- clean Cu(111) surface, recoil ejection of Cu from the surface, primary knock-on atom: outermost Cu with 9 Cu–Cu bonds to the surface, 5.187 eV along the outward normal, 0.66 nm² simulation cell, 0 K, one trajectory: r²SCAN molecular dynamics (remark: may be off, as the trajectory didn't conserve energy well) magnetic moment from the spin density inside the Cu's atomic spheres at a simulation time of 132.1 fs 0.21 Bohr magnetons, magnetic moment from the spin density inside the Cu's atomic spheres at a simulation time of 167.97 fs 0.27 Bohr magnetons